DFT results

According to r2SCAN+rVV10 shifted to the HSE06 gap, AgHgS (C2/m) has a refractive index at 589 nm (at 47° from c) of 3.00, a refractive index at 589 nm (along b) of 3.03 and a refractive index at 589 nm (at 30° from a) of 4.21. At the r2SCAN shifted to the HSE06 gap level, BaZnOSe (Cmcm) shows a refractive index at 589 nm (along a) of 2.44, a refractive index at 589 nm (along b) of 2.31 and a refractive index at 589 nm (along c) of 2.22. According to r2SCAN+U shifted to the HSE06 gap, clinopyroxene CaCoGe₂O₆ has a refractive index at 589 nm (at 15° from c) of 1.85, a refractive index at 589 nm (along b) of 1.87 and a refractive index at 589 nm (at 30° from a) of 1.90. According to r2SCAN+U+rVV10 shifted to the HSE06 gap, potassium hexachloromolybdate(IV) (K₂MoCl₆) (C2/m) has a refractive index at 589 nm (at 44° from c) of 2.00, a refractive index at 589 nm (at 44° from b) of 2.06 and a refractive index at 589 nm (nearly perpendicular to the bc plane) of 2.16. According to r2SCAN+rVV10 shifted to the HSE06 gap, C9H8N3O5SV (P21/m) has a refractive index at 589 nm (nearly perpendicular to the ab plane) of 3.49, a refractive index at 589 nm (along b) of 1.76 and a refractive index at 589 nm (at 9° from a) of 2.11. At the r2SCAN+rVV10 shifted to the HSE06 gap level, C₁₆H₁₅N₃O (P-1) shows a refractive index at 589 nm (at 31° from a) of 1.72, a refractive index at 589 nm (at 17° from c) of 1.80 and a refractive index at 589 nm (at 45° from b) of 1.92. At the r2SCAN+U shifted to the HSE06 gap level, cobalt hydroxyarsenate (Co₂(AsO₄)(OH)) (Pnnm) shows a refractive index at 589 nm (along a) of 1.79, a refractive index at 589 nm (along b) of 1.81 and a refractive index at 589 nm (along c) of 1.80. At the r2SCAN+U shifted to the HSE06 gap level, RaCr₂(P₂O₇)₂ (P-1) shows a refractive index at 589 nm (at 30° from c) of 1.67, a refractive index at 589 nm (at 56° from b) of 1.69 and a refractive index at 589 nm (at 36° from b) of 1.70. At the r2SCAN+rVV10 shifted to the HSE06 gap level, NaCdPSe₄ (I-4) shows a refractive index at 589 nm (across c) of 2.41 and a refractive index at 589 nm (along c) of 2.26. According to r2SCAN+rVV10 shifted to the HSE06 gap, CsRbNa₂Cl₄ (P2/m) has a refractive index at 589 nm (along b) of 1.61, a refractive index at 589 nm (along a) of 1.61 and a refractive index at 589 nm (perpendicular to the ab plane) of 1.62. According to r2SCAN+rVV10 shifted to the HSE06 gap, C20H13ClS (P-1) has a refractive index at 589 nm (at 32° from b) of 1.87, a refractive index at 589 nm (at 55° from c) of 2.25 and a refractive index at 589 nm (at 42° from a) of 2.30. At the r2SCAN shifted to the HSE06 gap level, calcium magnesium metasilicate (CaMgSi₂O₆) (C2/c) shows a refractive index at 589 nm (at 9° from a) of 1.60, a refractive index at 589 nm (along b) of 1.61 and a refractive index at 589 nm (nearly perpendicular to the ab plane) of 1.62. Experimentally, it has a refractive index of 1.67 (diopside, at 589 nm, anisotropic crystal).